r²SCAN+rVV10 predicts that the reaction BuSH → SBu* + H* (by S-H scission, on the surface's metal atoms; BuSH = butanethiol) on O-precovered Mo(110) (θ = 0.5 ML, threefold hollows, 2×1 structure) (1.12 nm² of surface per supercell) (remark: this method missed its lab check on barriers) has an activation barrier (from the adsorbed state) of 0.36 eV and a transition-state energy (relative to the separated reactants) of -1.09 eV.